First-principles data

According to MACE-MPA-0 (machine-learned potential), a two-dimensional structure of In₂Sb₂TeSe₅ has a formation energy per atom of -0.36 eV per atom.